DFT results

HSE06 run on zincite (zinc oxide), vacancy–lithium defect pair (VZn–LiZn), charge -2, spin 1/2, about C1 symmetry, nucleus: Zn with 4 O at 1.93 to 1.99 Å, 3.48 Å from the atom with the most spin finished: zinc-67 nuclear quadrupole coupling constant (NQCC) = -9.46 MHz, EFG asymmetry (Vxx − Vyy)/Vzz = 0.13, net spin within the atom's Voronoi cell = -0.001 electrons